| crystal | space group | case | theory | remark | result |
|---|---|---|---|---|---|
| gas-phase dissociative ionization e⁻ + Nb(OEt)3 → Nb(OEt)2⁺ + OEt + 2 e⁻ | - | - | B2GP-PLYP-D3(BJ)//ωB97X-D3(BJ) | not checked against measurements; a structure keeps a stray imaginary mode | thermochemical reaction threshold ΔE(0 K) 10.70 eV |
| monoclinic InGaZnO4 | No. 10 | lithium incorporated on the zinc sublattice (Li_Zn), Ga and Zn ordered in rows, charge 0, spin 1/2, about C1 symmetry, nucleus: Ga with 4 O at 1.84 to 1.87 Å, 2.66 Å from the atom with the most spin | r2SCAN on HSE06 geometries | - | ⁶⁹Ga quadrupole coupling constant 10.5 MHz; net spin within the atom's Voronoi cell -0.005 electrons |
| gas-phase reaction [Pb(NEtMe)2]2 → 2 Pb(NEtMe)2 | - | - | a collision-limit estimate on r2SCAN-D4//PBE0-D3(BJ) | not checked against measurements | maximum possible log10 k∞ at 200 °C, k∞ in s⁻¹ 5.9; maximum possible log10 k∞ at 300 °C, k∞ in s⁻¹ 8.4; maximum possible log10 k∞ at 400 °C, k∞ in s⁻¹ 10.1 |
| bare W(110) surface | - | reaction Ru(tmm)(CO)3 → Ru(tmm)(CO)2* + CO* (Ru(tmm)(CO)3 = tricarbonyl(trimethylenemethane)ruthenium) at a full inhibitor layer of butanethiol (bound by BuSH → C4H9* + S* + ½ H2; 2.7 per nm²), 1.48 nm² supercell, gas pressure 10 Pa | transition-state theory on optB88-vdW//r2SCAN+rVV10 | not checked against measurements; the inhibitors move aside, over an unknown barrier; the product can fall back, so it assumes a further step that takes 1 s; with estimated vibrations | log₁₀ of the net reaction rate per surface site (s⁻¹) at 150 °C, side reactions ignored -2.6; log₁₀ of the net reaction rate per surface site (s⁻¹) at 250 °C, side reactions ignored -5.2; log₁₀ of the net reaction rate per surface site (s⁻¹) at 350 °C, side reactions ignored -7.1 |
| CaAgBi | P63/mmc | r2SCAN structure | r²SCAN | without dispersion, so weakly bound layers or chains may lie too far apart; its Fermi surface is small, so slight doping could change this greatly | ballistic conductance per unit area across the (0001) plane 0.00917 ×10¹⁵ S/m²; ballistic conductance per unit area across the (10-10) plane 0.0192 ×10¹⁵ S/m²; ballistic conductance per unit area across the (11-20) plane 0.0196 ×10¹⁵ S/m²; ballistic conductance per unit area across the (10-11) plane 0.0177 ×10¹⁵ S/m² |
| CoAl growth by thermal ALD from cobalt acetylacetonate, Co(acac)2, and then Al(C2H5)3 on CoAl(110) with Al/Co termination | - | doses: 10 Pa for 2 s then 100 Pa for 10 s, with 5 s purges, acac: acetylacetonate | a mean-field microkinetic model on r2SCAN+rVV10//rev-vdW-DF2 (worse than guessing on published processes) | this model missed its lab check; the model has no sink for the precursor's carbon, so any that stays limits growth; the precursor may be bound too weakly, as this method favours another spin; the slab's lower magnetic state isn't used; no growth of CoAl, with solid Al2O3 favoured; that may be false, as this functional puts deposition too far uphill | net growth per cycle (GPC) of Al at 100 °C 0.00 atoms/nm²; net growth per cycle (GPC) of Co at 100 °C 0.00 atoms/nm² |
| pyrrole adsorbed on Si(100)-(2×1), with one OH and one H on each dimer, and every OH on the same side of the row | - | undissociated, 0.85 molecules/nm² | r2SCAN+rVV10 | - | smallest H-acceptor separation among adsorbate-donated N-H···O hydrogen bonds 1.86 angstrom; largest N-H bond length change, adsorbed minus free molecule 0.013 angstrom |
| gas-phase negative ion formation via e⁻ + SiF2BrI → SiF2I⁻ + Br | - | - | CCSD(T)//ωB97X-D3(BJ) | not checked against measurements | thermochemical reaction threshold ΔE(0 K) 1.13 eV |